Simulation summary

| formula | system | method | remark | energy of a shear domain wall (Frenkel-Kontorova model) [eV/nm] | energy of a tensile domain wall (Frenkel-Kontorova model) [eV/nm] | width of a tensile domain wall (Frenkel-Kontorova model) [nm] |
|---|---|---|---|---|---|---|
| bilayer of GaSe-type GaInTe2 (Te-In-Ga-Te from the bottom) on GaSe-type GaInTe2 (Te-Ga-In-Te from the bottom) sliding from AbbA BccB to AbbA CaaC stacking | stacking sequence read from the bottom up, capital letters denote anions | optB86b-vdW | not checked against measurements; sensitive to the choice of valence shells | 0.666 | 1.080 | 5.70 |